Simulation summary

| compound | symmetry | case | method | remark | result |
|---|---|---|---|---|---|
| monoclinic Ag1 Ga1 Se4 Zn2 | Pm, #6 | bromine atom occupying a selenium lattice site (Br_Se) (next to 1 Ga and 3 Zn), 1 of 16 replaced | DFT (r2SCAN) | - | ΔE_sub 0.97 eV |
| KLi2Sb | - | (010) film, about 14 Å thick (on the ordered crystal's own axes), with Ag for the outermost Li | DFT (r2SCAN) | - | electron affinity 2.44 eV |
| (101̄1) hcp elemental ruthenium surface | P6₃/mmc, #194 | 6.1-Å-thick slab | hybrid DFT (HSE06) | - | D(E) averaged from about 0.2 eV below to about 0.2 eV above EF 1.077 states/eV per atom |
| (112̄0) rhombohedral ordered Sn₀.₂Ge₀.₈Se₀.₈Te₀.₂ surface | R3m, #160 | 6.0-Å-thick slab | hybrid DFT (HSE06) | - | mean nearest-neighbor separation 2.513 Å; slab thickness between the outermost nuclei 4.242 Å; minimum distance between any two atoms 2.319 Å |
| (001) orthorhombic Cu3 Ni1 surface | Pmmn, #59 | 17.2-Å-thick slab | DFT (LDA) | doubtful: it includes the strain energy of another functional's geometry | surface energy γ 1.98 J/m^2 |
| (100) tetragonal Fe1 Nb1 Ni2 surface | I4/mmm, #139 | 3.6-Å-thick slab | DFT (PBEsol) | - | workfunction 4.27 eV |
| MgHg4Se5 | I-4m2 | (100) surface, 4.3 Å film | BEEF-vdW | doubtful: it includes the strain energy of another functional's geometry | surface energy γ 0.19 J/m^2 |
| CoCuSn4 | R-3m | - | DFT (PBEsol) | - | C33 119.7 GPa; C44 39.12 GPa; Poisson's ratio (Voigt–Reuss–Hill average) 0.336; longitudinal sound speed in the polycrystalline material 4.036 km/s; vt (polycrystal) 2.007 km/s; ΘD (elastic) 245.9 K |
| monoclinic Al1 Sc2 Si2 | C2/m, #12 | - | r2SCAN+rVV10+SOC | - | D(E) averaged from about 0.4 eV below to about 0.4 eV above EF 0.437 states/eV per atom |
| tetragonal Cu4 P2 Sc1 | P4₂/mnm, #136 | neutral scandium-site vacancy (V_Sc), vs. pure elements, 28 atoms/cell | optPBE-vdW | doubtful: it includes the strain energy of another functional's geometry | energy of formation 2.92 eV |
| La4CuO7 | C2/m | Hf substituting for La (8-fold site), 8.33% Hf | DFT (PBEsol) | - | D(E) averaged from about 0.4 eV below to about 0.4 eV above EF 0.096 states/eV per atom |
| Hf1 Pt1 Se2 Te2 | - | neutral hafnium-site vacancy (V_Hf) in a sheet, supercell size: 36 atoms | DFT (PBEsol) | - | workfunction 5.05 eV |
| tetragonal Al1 Fe7 | I4/mmm, #139 | zinc atom occupying an aluminum lattice site (Zn_Al), 1 of 4 replaced | DFT (r2SCAN) | - | D(E) averaged from about 0.4 eV below to about 0.4 eV above EF 0.571 states/eV per atom; near-EF spin polarization -46.40 %; total magnetic moment per cell 70.67 μ_B; largest atomic spin magnetic moment 2.729 μ_B |
| Zr5NbCN5 | P4/mmm | - | DFT (r2SCAN) | - | lattice parameter a 3.235 Å; unit-cell parameter c 13.78 Å |
| hexagonal pentatitanium trisilicide | - | - | DFT (r2SCAN) | - | D(E) averaged from about 0.4 eV below to about 0.4 eV above EF 0.636 states/eV per atom |
| (001) orthorhombic Ag2 O4 P1 surface | Fddd, #70 | 8.9-Å-thick slab | hybrid DFT (HSE06) | - | D(E) averaged from about 0.2 eV below to about 0.2 eV above EF 0.243 states/eV per atom |